First-principles data

gaseous OsS2⁻, doublet, anion of: osmium disulfide / ωB97X-D3(BJ) / Hirshfeld charge on Os -0.18 e / per-atom S Hirshfeld charge -0.41 e / net Hirshfeld spin population at the Os site 1.05 / Hirshfeld spin population ρ_spin of each S -0.03